DFT results

crystal & symmetry & system & experimental value & theory & remark & result \\
\hline
PZO & P4mm, #99 & - & PbZrO3 (Pbam): density = 8.3 g/cm³ & PBEsol & - & a-axis length 4.117 Å; unit-cell edge length c 4.254 Å; theoretical density 7.977 g/cc; nearest-neighbor distance averaged over all atoms 2.134 Å \\
PdCdSi & Fmmm, #69 & - & - & PBEsol & - & theoretical density 8.196 g/cc; nearest-neighbor distance averaged over all atoms 2.644 Å; a-axis length 5.470 Å; b-axis length 7.935 Å; unit-cell edge length c 9.221 Å; average distance from the Pd site to its 10 nearest neighbors 2.685 Å \\
beta-GaSe & P63/mmc & +1.6% biaxial strain in the (0001) plane & unstrained GaSe (hexagonal, P63/mmc): density = 5.03 g/cm³; unstrained GaSe (β, hexagonal, P63/mmc): a = 3.742, c = 15.919 Å & PBE+D3(BJ) & - & a-axis length 3.830 Å; unit-cell edge length c 15.80 Å; theoretical density 4.921 g/cc; nearest-neighbor distance averaged over all atoms 2.470 Å; minimum first-shell distance around Ga 2.447 Å; longest Ga–neighbour distance in the first coordination sphere 2.494 Å \\
La2TiMnO6 & Fm-3m, #225 & - & - & PBEsol & doubtful: it includes the strain energy of another functional's geometry & E_f -3.00 eV per atom \\
NaLaHf2O6 & Amm2 & at 2 GPa & - & PBEsol & - & calculated direct band gap 3.995 eV \\
ordered Si3.5Ge0.5C3 & Imm2, #44 & uniaxial strain ε = +0.8% along [001] & - & PBE & - & electronic DOS in a window of about ±0.4 eV centered on the Fermi energy 0.074 states/eV per atom; E_strain 0.484 meV per atom; σ (uniaxial, tension positive) 1.876 GPa \\
Pt5TlAs & P4/mmm, #123 & - & - & MACE-MPA-0 (machine-learned potential) & - & E_f -0.14 eV per atom \\
TiB & Pnma & -1.6% biaxial strain in the (001) plane & - & PBEsol & - & electronic DOS in a window of about ±0.2 eV centered on the Fermi energy 0.494 states/eV per atom; E_strain 10.72 meV per atom; average of the two in-plane principal stresses (tension taken as positive) -9.411 GPa \\